Computed values

amorphous phase of InGaZnO4 (3 K/ps quench), Ga atom (bonded to 4 O; 3.26 Å from the defect) at interstitial H (charge +1; as a hydroxyl; nearest metals In at 2.3 Å, Zn at 2.4 Å, Zn at 2.4 Å, Ga at 2.7 Å and In at 2.8 Å) by DFT (r2SCAN) (remark: such values missed their lab check; a learned potential made the glass; includes a lasting rearrangement of the glass) → quadrupole coupling C_Q of ⁷¹Ga 20.5 MHz, field-gradient asymmetry η 0.66